Calculated properties

At the r2SCAN+rVV10 level, RbLi2SeCl [I4mm] shows an E_f of -1.70 eV atom⁻¹. According to DFT (r2SCAN), V5Cr4Ni [P4/mmm] has an E_f of -0.01 eV atom⁻¹. At the r2SCAN+rVV10 level, FrGdZnPo3 [Cmcm] shows an E_f of -1.02 eV atom⁻¹. At the DFT (r2SCAN) level, Tl3Y(PO4)2 [P-3m1] shows an E_f of -2.33 eV atom⁻¹. According to DFT (r2SCAN), PtCu6Zn2 [C2/m] has an E_f of -0.15 eV atom⁻¹. According to r2SCAN+rVV10, BaSrSiSe4 [P21/m] has an E_f of -1.68 eV atom⁻¹. At the DFT (r2SCAN) level, Ba3Pd7Cu2 [R-3m] shows an E_f of -0.52 eV atom⁻¹. According to DFT (r2SCAN), Y2ScHfAs4 [P2/m] has an E_f of -1.60 eV atom⁻¹.